DFT results

According to r2SCAN+rVV10 shifted to the HSE06 gap, Rb2PbCeSe4 [P2/m, monoclinic] has a refractive index at 589 nm (at 34° from c) of 2.56, a refractive index at 589 nm (at 17° from a) of 2.97 and a refractive index at 589 nm (along b) of 2.92. According to r2SCAN shifted to the HSE06 gap, K2LiNpS4 [P2/m, monoclinic] has a refractive index at 589 nm (at 52° from c) of 2.32, a refractive index at 589 nm (at 35° from a) of 3.15 and a refractive index at 589 nm (along b) of 4.27. According to r2SCAN+U shifted to the HSE06 gap, Ca4VF10 [C2/m, monoclinic] has a refractive index at 589 nm (at 29° from a) of 1.50, a refractive index at 589 nm (along b) of 1.51 and a refractive index at 589 nm (at 23° from c) of 1.51. At the r2SCAN shifted to the HSE06 gap level, KTl2PaF8 [I-4m2, tetragonal] shows a refractive index at 589 nm (across c) of 1.71 and a refractive index at 589 nm (along c) of 1.70. At the r2SCAN+rVV10 shifted to the HSE06 gap level, CsPO2S [P-1, triclinic] shows a refractive index at 589 nm (at 20° from a) of 1.71, a refractive index at 589 nm (nearly perpendicular to the ab plane) of 1.77 and a refractive index at 589 nm (at 8° from b) of 1.78. According to r2SCAN+rVV10 shifted to the HSE06 gap, C6H10CdN4O8S2 [P2_1/c, monoclinic] has a refractive index at 589 nm (along c) of 1.58, a refractive index at 589 nm (perpendicular to the bc plane) of 1.73 and a refractive index at 589 nm (along b) of 1.75. According to r2SCAN shifted to the HSE06 gap, CsK3Cd2Pb2 [Pm, monoclinic] has a refractive index at 589 nm (at 50° from c) of 3.97, a refractive index at 589 nm (at 35° from a) of 2.38 and a refractive index at 589 nm (along b) of 4.03. When PbO (litharge, P4/nmm) is measured, the refractive index is 2.665 (at 671 nm, in the basal plane, lithium line) and the refractive index is 2.535 (at 589 nm, along c). At the r2SCAN+rVV10 shifted to the HSE06 gap level, plumbous oxide (PbO) [Fmm2, orthorhombic] shows a refractive index at 589 nm (along a) of 2.65, a refractive index at 589 nm (along b) of 2.41 and a refractive index at 589 nm (along c) of 2.59.